According to LAK on r²SCAN geometries, a Zn atom (bonded to 4 O at 1.92 to 2.09 Å) in low-density non-crystalline InGaZnO₄ (mass density 5.24 g/cm³) (defect-free, melt-quenched sample 1) (remark: such values missed their lab check; a learned potential made the glass) has a ⁶⁷Zn NQCC (C_Q) of 31.1 MHz.